{"formula": "3C-SiC", "sg": "F-43m", "case": "vacancy on Si's site, charge +2, no free-carrier scattering", "xc": "PBEsol (partly with r2SCAN force constants) + T-matrix and Boltzmann transport", "remark": "the same calculation in r2SCAN missed its lab check on dopants that give free carriers; the defect's scattering is probably a little low; may not be converged in the phonon mesh; the change in the bonds probably reaches beyond the atoms calculated; rough, as its electronic state depends on the k-points; a lower structure may have been missed; this charge state may not be the stable one; sensitive to a small gap between the defect's levels", "defect concentration for a 10% reduction in lattice thermal conductivity at 300 K [cm⁻³]": 2.9e+18, "defect concentration for a 50% reduction in lattice thermal conductivity at 300 K [cm⁻³]": 4e+19}